r2SCAN + T-matrix and Boltzmann transport predicts that Sr on Si's site in β-Si3N4 (P63/m) (charge -2, Sr relaxed off the site, like an interstitial beside a vacancy, no free-carrier scattering, 1e20 defects/cm³) (remark: this method missed its lab check on dopants that give free carriers; the defect's scattering is probably a little low; this method makes the pure crystal's conductivity far too high) has an average phonon-defect relaxation rate 1/τ at 2 THz, force-constant change only of 1.7 ns⁻¹, an average phonon-defect relaxation rate 1/τ at 3 THz, force-constant change only of 23 ns⁻¹, an average phonon-defect relaxation rate 1/τ at 4 THz, force-constant change only of 89 ns⁻¹, an average phonon-defect relaxation rate 1/τ at 6 THz, force-constant change only of 190 ns⁻¹, an average phonon-defect relaxation rate 1/τ at 8 THz, force-constant change only of 220 ns⁻¹ and an average phonon-defect relaxation rate 1/τ at 12 THz, force-constant change only of 190 ns⁻¹.
LAK on r2SCAN geometries predicts that an In atom (with a share of the trapped electrons; neighbours O at 2.16, 2.18, 2.21, 2.32 and 2.43 Å; nearest metal In at 2.83 Å; 2.75 Å from the defect) at interstitial H (charge -1; as a hydroxyl; nearest metals In at 2.5 Å, In at 2.6 Å, In at 2.8 Å, In at 2.8 Å and In at 3.0 Å) in non-crystalline In2O3 (remark: such values missed their lab check, which had only other elements; a learned potential made the glass; it may ionize in a larger cell; metals trap two of the electrons, and in HSE06 such forms are almost never as stable as charge +1; includes a lasting rearrangement of the glass) has a ¹¹⁵In NMR quadrupolar coupling parameter C_Q of -140 MHz and an EFG asymmetry parameter η of 0.85.
LAK on r2SCAN geometries gives a Ga atom (bonded to 5 O; 3.84 Å from the defect) at an O vacancy holding one H (charge +1; as H on metal; the missing O was bonded to 1 In, 2 Ga and 1 Zn; nearest metals Ga at 1.8 Å, In at 2.3 Å, Ga at 2.8 Å, Zn at 2.9 Å and Zn at 3.2 Å) in amorphous 1:4:1 indium-gallium-zinc oxide (remark: such values missed their lab check; a learned potential made the glass) a quadrupole interaction constant C_Q of the ⁷¹Ga nucleus of -21.4 MHz.
r2SCAN+rVV10 gives SiMe3(NMe2) adsorbed on bare tetragonal SrTiO3(001), TiO2-ended (coverage 0.83 per nm², intact) (remark: the real surface's reconstruction is left out; at best metastable, as a reacted form is lower in r2SCAN+rVV10) a shortest bond from adsorbate N to surface Ti of 2.30 angstrom, a largest change in d(Si–N) from the free to the adsorbed molecule of 0.075 angstrom, a largest change in d(C–N) from the free to the adsorbed molecule of 0.036 angstrom and a largest change in d(C–H) from the free to the adsorbed molecule of -0.011 angstrom.
r2SCAN with a full core hole gives an O atom (of a hydroxyl; neighbours Zn at 1.96 Å (which has 4 O), In at 2.21 Å (6 O), In at 2.39 Å (6 O); H at 1.009 Å; 1.01 Å from the defect) at interstitial H (charge +1; as a hydroxyl; nearest metals Zn at 2.4 Å, In at 2.6 Å, In at 2.7 Å, In at 2.8 Å and Zn at 2.8 Å) in amorphous InZnO_x (In/Zn = 5/1) (1 eV broadening, energy scale calibrated to ZnO's measured peak) (remark: such values missed their lab check; a learned potential made the glass) a leading-edge position of the O K-edge XAS at σ_abs = 0.25 Mb of 533.27 eV, a centroid energy of the O K-edge absorption spectrum between 528 and 548 eV of 539.32 eV and an E_peak of the O K-edge absorption (single peak) of 538.9 eV.
HSE06 predicts that a Mn-on-Si substitution in zinc-blende Si0.5Ge0.5 (an ordered alloy, charge -1, spin 2, about Cs symmetry, nucleus: Si with 4 Ge at 2.37 to 2.41 Å, 3.95 Å from the atom with the most spin, mean of 3 alike) (remark: may be spin-contaminated; the isotropic part lacks core polarization) has a ²⁹Si Fermi contact term of -5.88 MHz and a b(²⁹Si) (A∥ = a + 2b) of -0.49 MHz.
HSE06 gives a defect pair of a B-on-Si substitution and a N-on-O antisite defect in sinoite (disilicon dinitride oxide) (charge +1, spin 1/2, about C1 symmetry, nucleus: Si with 1 O at 1.60 Å and 3 N at 1.69 to 1.83 Å, 2.74 Å from the atom with the most spin) a ∫(ρ↑ − ρ↓) dV over the atom's Voronoi cell of 0.015 electrons, an atomic s spin population ρs (PAW sphere) of 0.004 electrons, an integrated p spin density inside the atomic PAW sphere of 0.008 electrons and an atomic d spin population ρd (PAW sphere) of 0.003 electrons.
PBEsol ΔSCF on r2SCAN+rVV10 geometries gives a Si atom (bonded to 2 H, and to 3 Co of the surface; one of 2 alike) of intact adsorbed Si2H6 on clean Co(0001) (coverage 1.19 per nm²) (remark: its lab check passed, but had no case like this; partly dissociated, with a bond stretched by over 18%; at best metastable, as a reacted form is lower) a Si 2p3/2 core-level binding energy relative to EF (calibrated against one experimental peak) of 99.89 eV.
rev-vdW-DF2 predicts that the AlCl3* → AlCl2* + Cl* step on a NiAl(110) slab with Al/Ni termination and 3.0 Me-amd per nm² already adsorbed (1.64 nm² cell, Me-amd: N,N'-dimethylacetamidinate) (remark: this method missed its lab check on clean surfaces' barriers; any barrier to entering the layer is left out) has an ETS relative to the gas-phase reactant of -0.74 eV.
rev-vdW-DF2//r2SCAN+rVV10 gives the reaction Br(g) → Br(surface) on initially bare Ir(100), after adsorbing 13.6 Br per nm² (1.18 nm² cell) (remark: r2SCAN+rVV10 missed its lab check; a rebuilt layer, which a real surface needn't reach) an average ΔE of reaction over the coverage range from zero to the present coverage of -2.40 eV.
HSE06 on r2SCAN geometries predicts that Te-substituted BAs (F-43m, As-site dopant fraction 6.25%, dopant concentration 2.3×10²¹ cm⁻³) (periodic array of neutral dopants, at the undoped r2SCAN lattice, no spin-orbit coupling) (remark: not checked against measurements) has an EF − EC (rigid-band approximation, undoped host at the same electron concentration) of 0.450 eV and a N(EF) of the undoped host with rigid bands filled to the same electron concentration of 9.2e+21 per eV per cm³.
transition-state theory with Eckart tunneling on PBE0-D3(BJ)//ωB97X-D3(BJ) gives the gas-phase ligand exchange Ru(CH3)Cp(CO)2 + GeH4 → RuHCp(CO)2 + GeH3CH3 (remark: not checked against measurements; part of the path wasn't followed, so the barrier may be higher; a far lower saddle may exist) a log₁₀ of the second-order rate constant (cm³ molecule⁻¹ s⁻¹) in the infinite-pressure limit at 100 °C of -39.0, a log₁₀ of the second-order rate constant (cm³ molecule⁻¹ s⁻¹) in the infinite-pressure limit at 200 °C of -33.7, a log₁₀ of the second-order rate constant (cm³ molecule⁻¹ s⁻¹) in the infinite-pressure limit at 300 °C of -30.2 and a log₁₀ of the second-order rate constant (cm³ molecule⁻¹ s⁻¹) in the infinite-pressure limit at 400 °C of -27.7.
HSE06 (partly with r2SCAN force constants) + T-matrix gives interstitial Li in rutile SnO2 (P42/mnm) (charge +1) (remark: not checked against measurements; the defect's scattering is probably a little low; a charged defect's resonance can depend on the cell's size) a lowest frequency of resonant phonon scattering, identified from phase shifts, sharp or broad of 2.7 THz.
r²SCAN gives a defect pair of a S-on-O substitution and an O vacancy defect in monoclinic hafnium dioxide (on the O site with 3 Hf neighbours at a mean 2.08 Å and the O site with 3 Hf neighbours at a mean 2.08 Å, net spin 0 μB at charge +2 and 1 μB at charge +1, in a metastable form at charge +1) (remark: it has rearranged away from the named sites; such barriers missed their lab check, and real ones can be far lower) a Marcus barrier height for electron trapping at the defect with charge +2 of 0.00 eV.
r²SCAN predicts that boron monoarsenide (F-43m) (in compression along [110], other stresses relaxed) has a lateral strain normal to both the load axis and [001] at 12% axial compression of 0.3 %, a lateral strain normal to both the load axis and [001] at 14% axial compression of 0.6 %, a lateral strain normal to both the load axis and [001] at 16% axial compression of 1.5 %, a lateral strain normal to both the load axis and [001] at 18% axial compression of 2.6 %, a lateral strain normal to both the load axis and [001] at 18.5% axial compression of 3.3 % and a lateral strain normal to both the load axis and [001] at 20% axial compression of 4.5 %.
r²SCAN gives a Ga atom (with a share of the trapped electrons; neighbours O at 1.88, 1.90 and 2.02 Å; nearest metal Ga at 2.44 Å; 1.7 Å from the defect) at an O vacancy (charge 0; the missing O was bonded to 2 Ga and 1 Zn; nearest metals Ga at 1.6 Å, Ga at 1.7 Å, Zn at 2.7 Å, Ga at 3.4 Å and Zn at 3.5 Å) in amorphous In-Ga-Zn oxide (In:Ga:Zn = 2:3:1) (remark: such values missed their lab check; a learned potential made the glass) a quadrupole interaction constant C_Q of the ⁷¹Ga nucleus of 28.6 MHz and an EFG asymmetry parameter η of 0.43.
RPBE//rev-vdW-DF2 predicts that the reaction Hf(cyclo[CCHCHCHCH])(N(CH3)2)3* → Hf(N(CH3)2)3* + cyclo[CCHCHCHCH]* on Si-terminated HfSi(210) (axes b < c < a) (remark: this method puts whole depositions too far uphill; an adsorbate's ring lies on the surface, and has nearly left its metal) has a ΔE of reaction with adsorbates at infinite separation of -0.57 eV.
r2SCAN+rVV10 gives wurtzite GaN with Ca on 16.7% of the cation sites and Zr on 16.7% of the cation sites ((0001) film at 0% biaxial strain, one quasi-random Ga32Ca8Zr8N48 cell, lowest unconstrained path found for polarization reversal in 48 formula units) a saddle-point volume per cation site of 26.25 Å3, an axial ratio c/a of the saddle-point configuration of 1.604 and a calculated energy gap (at the transition state) of 2.00 eV.
HSE06 gives a La-on-Zr substitution in ordered Hf0.5Zr0.5O2 (Pc) (net spin 2 μB at charge +1 and 1 μB at charge 0) (remark: the same atoms are lower as another defect; such energies were too low in their lab check) a vertical optical emission energy, conduction band to defect, charge +1 before capture of 3.67 eV.
rev-vdW-DF2 gives Si2H6 adsorbed on Co/Si-terminated CoSi(100) precovered with 3.4 CH2CHCH2 per nm² (1.17 nm² cell) (remark: the layer rearranges into a higher form than its reference, and a lower one may exist; an adsorbed state may be short-lived; it may split as it lands) a Bader charge on the adsorbate (net) of -0.10 e, a work function shift upon adsorption of 0.29 eV and a maximum harmonic vibrational wavenumber of the adsorbate of 2145 cm^-1.
harmonic transition-state theory on RPBE//rev-vdW-DF2 predicts that the reaction Ti(HN(CH3)2)(N(CH3)2)(NH2)(Cp)* → Ti(N(CH3)2)(NH2)(Cp)* + HN(CH3)2* on N/Ti-terminated TiN(100) has a log₁₀ of the forward rate constant kf (s⁻¹) at 200 °C of 10.7, a log₁₀ of the forward rate constant kf (s⁻¹) at 300 °C of 11.1, a log₁₀ of the forward rate constant kf (s⁻¹) at 400 °C of 11.4 and a log10 of the reverse rate constant in s⁻¹ at 300 °C, per site at unit coverages of -1.8.
r2SCAN+rVV10 gives the reaction Nb-O + NH3 → Nb-NH2 + H-O of one molecule with one Nb-O bond in amorphous Nb2O5 (at one 1.84 Å bond picked for a low transition state, with the attacked Nb bonded to 5 O, and the leaving O to 2 Nb at an angle of 132° to the bond) (remark: this method missed its lab check on reaction energies; a learned potential made the glass; other bonds change too; the search is unsure in glasses with a metal) a Gibbs free energy of reaction at 25 °C with each gas at 1 bar of -0.64 eV, a Gibbs free energy of reaction at 400 °C with each gas at 1 bar of 0.03 eV and a Gibbs free energy of reaction at 900 °C with each gas at 1 bar of 0.88 eV.
ωB97M-V with measured sublimation enthalpies and rev-vdW-DF2's formation energy of the solid gives the reaction RuCp2(g) + 5/2 AlH(CH3)2(g) → RuAl(s) + 3/2 Al(CH3)3(g) + 7/2 CH3CCH(g) (remark: this method missed its lab check) an enthalpy of reaction at 298 K of 2.06 eV.
HSE06 on r2SCAN geometries predicts that a Zn atom (bonded to 5 O; 3.69 Å from the defect) at interstitial H (charge -1; as a hydroxyl; nearest metals In at 2.4 Å, Zn at 2.4 Å, In at 2.5 Å, Ga at 2.6 Å and In at 3.1 Å) in amorphous 3:2:1 indium-gallium-zinc oxide (remark: such values missed their lab check; a learned potential made the glass; metals trap two of the electrons, and in HSE06 such forms are almost never as stable as charge +1) has a nuclear quadrupole coupling constant C_Q of ⁶⁷Zn of 24.8 MHz.
transition-state theory on r2SCAN+rVV10 predicts that the etch step (*Ge)3GeBr + H(g) → (*Ge)2GeHBr + *Ge• (H• breaking the Ge-Ge back bond) on Br-terminated Ge(111) (one Br per surface Ge atom) (1.25 nm² cell) (remark: this method missed its lab check on barriers; a lower path may exist; for an etchant aimed at that atom, though a free one may go elsewhere; semilocal DFT tends to lower or remove radicals' barriers; the saddle may be that of another motion) has a log10 reaction rate (s⁻¹ per free site, from gas, 1 Torr, 25 °C) of 2.1, a log10 reaction rate (s⁻¹ per free site, from gas, 1 Torr, 250 °C) of 3.5 and a log10 reaction rate (s⁻¹ per free site, from gas, 1 Torr, 600 °C) of 4.2.
RPBE at r2SCAN's lattice predicts that a defect pair of a B-on-Si substitution and an O-on-C substitution in 4H-carborundum (4H polytype, charge 0, Cs symmetry) has a mean B–C distance (defect B to 3 C neighbours) of 1.643 angstrom and a mean O–Si distance (defect O to 3 Si neighbours) of 1.857 angstrom.
r²SCAN gives Ni on the Mo site at the coincidence interface between tetragonal MoSi2(110) and Ti-terminated TiN(111) (one solute atom per 0.71 nm², matched at 4:9 surface cells, rotated by 0.1°, TiN strained by 0.9% and 0.6%) (remark: not checked against measurements; an idealized interface, with no sites tried inside the TiN; the conductor would break within itself first) an impurity segregation energy to the cleaved TiN face from substitutional solution in bulk MoSi2 (negative favours segregation) of -0.44 eV.
ωB97X-D3(BJ) predicts that gaseous Sb(tBu)Cl2⁻ (doublet, anion of: (tert-butyl)dichloroantimony) has a Sb(center)–C(ligand) distance of 2.206 angstrom, a Sb(center)–Cl(ligand) distance of 2.609 angstrom, a θ_min(C–Sb–Cl) of 90 deg, a ∠(C–Sb–Cl)_max of 91 deg and a Cl–Sb–Cl angle of 157 deg.
CCSD(T)//ωB97X-D3(BJ) predicts that CrOCl4 → CrCl4 + O (gas phase) (remark: not checked against measurements; some of this molecule's thresholds have a large triples correction) has a BDE(0 K) of 2.34 eV.
HISS gives interstitial H near the interface of amorphous Y2O3 on amorphous SiO2 (3.9 Å into the amorphous SiO2 from interface 1, bonded to 1 O at charge +1, bonded to 1 Si at charge -1, Fermi level at the VBM of amorphous Y2O3, against H2 molecules) (remark: one site in one model; its depth differs with its charge; not checked against measurements) a formation energy for a defect charge of -1 of 5.05 eV.
LAK on r2SCAN geometries gives an O atom (bonded to 4 In; 2.36 Å from the defect) at interstitial H (charge -1; as a hydroxyl; nearest metals In at 2.4 Å, In at 2.5 Å, In at 2.5 Å, In at 2.9 Å and Ga at 3.2 Å) in amorphous InGaO_x (In/Ga = 2/1) (remark: such values missed their lab check; a learned potential made the glass; it may ionize in a larger cell; metals trap two of the electrons, and in HSE06 such forms are almost never as stable as charge +1; includes a lasting rearrangement of the glass; the sign means little, as η is near 1) a ¹⁷O NMR quadrupolar coupling parameter C_Q of 2.50 MHz.
r²SCAN gives Pca2₁ Hf0.5Zr0.5O2 with Mg on 3.12% and W on 3.12% of the cation sites (stress-free, one quasi-random Hf15Zr15MgWO64 cell, uniform polarization reversal with the polar and spacer layers swapping roles) (remark: not checked against measurements; another path to the same state is lower) a barrier height for polarization switching of 49.0 meV per formula unit.